We ran r2SCAN+rVV10 on Zn_Pd in PdSn₅ (#69) (substituted fraction x = 1/4) and found that its density of states N(E) averaged over approximately E_F ± 0.4 eV is 0.410 states/eV per atom. We ran r2SCAN meta-GGA on Bi_Ag in phi-AgIn₂ (#140) (substituted fraction x = 1/8) and found that its substitutional energy is 0.91 eV. When K₂BaMnV₂O₈ (#164) is calculated with r2SCAN meta-GGA, the maximum spin magnetic moment on a single atom is 4.316 Bohr magnetons. When vanadium incorporated on the molybdenum sublattice (site 2 of 3) in WMo₃S₂Se₆ (#6) (substituted fraction x = 1/6) is calculated with rVV10, the substitutional energy is 0.08 eV. We ran rVV10 on D019 Ti₃Al (101̄0) (14.8 Å thick film) (remark: doubtful: it includes the strain energy of another functional's geometry) and found that its surface energy per unit area is 2.25 J/m². We ran r2SCAN meta-GGA on Mo_Sn in diamond cubic Sn (substituted fraction x = 1/32) and found that its substitutional energy is 3.05 eV. When Nb substituting for Ca in CaF2 (Fm-3m) (12.5% Nb) is calculated with r2SCAN meta-GGA, the cell length a is 5.419 Å, the average distance from the dopant site to its 8 nearest neighbors is 2.317 Å and the atomic volume change ΔΩ/Ω_0 is -1.089 %. We ran SCAN+rVV10 on Cs2TcBr6 (Fm-3m) and found that its density of states N(E) averaged over approximately E_F ± 0.2 eV is 1.515 states/eV per atom. We ran HSE06 hybrid DFT on Sr2Ag3In6 (P-62m) and found that its calculated VBM–CBM gap is 0.00 eV. When HfSb (#198) is calculated with HSE06 hybrid DFT, the VRH Poisson's ratio is 0.274, the longitudinal wave velocity of the polycrystalline aggregate is 4.255 km/s, the speed of sound (shear waves, polycrystal) is 2.372 km/s and the Debye temperature from elastic wave velocities is 280.8 K. We ran r2SCAN meta-GGA on SrMg₆In₂ (#123) and found that its bulk modulus B is 39 GPa. When Y₄CuZn₂Ga (#166) is calculated with DFT (PBEsol), the C33 is 127.7 GPa, the C44 is 31.75 GPa, the VRH Poisson's ratio is 0.288, the longitudinal wave velocity of the polycrystalline aggregate is 4.419 km/s, the speed of sound (shear waves, polycrystal) is 2.413 km/s and the Debye temperature from elastic wave velocities is 288.4 K.